Simulation summary

At the DFT (PBEsol) level, a neutral Ge_Co center (next to 1 Co, 6 Ge and 4 Ni) in Co5Ni2Ge4 (P3m1) (33-atom cell) shows an electronic density of states near the Fermi level (within about 0.4 eV) of 0.907 states/eV per atom, a near-EF spin polarization of -6.45 %, a net spin magnetisation per cell of 1.564 μB and a largest on-site spin moment of 0.466 μB. At the DFT-LDA level, a (110) slab of Zr3In2Al (P4/mmm) (6.5 Å film) shows a work function Φ of 4.0 eV.